Q: What does DFT-PBE give for ScInAl2O6 (P-3m1) (remark: doubtful: it includes the strain energy of another functional's geometry)?
A: The formation energy is -2.7 eV/atom.

Task: estimate the DFT-PBE result for Pd4GeSi3 (Pm) (remark: doubtful: it includes the strain energy of another functional's geometry).
Answer: formation energy -0.5 eV/atom

Task: estimate the MS2 result for Co2PtSi6 (P-3m1) (remark: doubtful: it includes the strain energy of another functional's geometry).
Answer: formation energy -0.3 eV/atom

Task: estimate the DFT-PBEsol result for In3Ga3N4As2 (Cm).
Answer: formation energy 0.0 eV/atom